Computed values

BaInGeF (P4/nmm) by r²SCAN+rVV10 => electrons per atom (filled shells, Ba 5p) 5.9, band centre from the Fermi level (filled shells, Ba 5p) -13.62 eV, electrons per atom (filled shells, In 5s) 1.0, band centre from the Fermi level (filled shells, In 5s) -6.00 eV, electrons per atom (filled shells, In 5p) 1.9, band centre from the Fermi level (filled shells, In 5p) -4.19 eV
Na5EuTaP4 (Cc) by r2SCAN => hole mass (at 3° from the normal to the ab plane) 28 m_e
Co2ScSb (Fm-3m) by r2SCAN => shear modulus 80.2 GPa, Young's modulus 204 GPa, Poisson ratio 0.27, density 8.00 g/cm³, hydrostatic bulk modulus 147 GPa, universal anisotropy index 0.25
La4Sb2AsTe (P2/m) by r²SCAN+rVV10 => calculated band gap 0.00 eV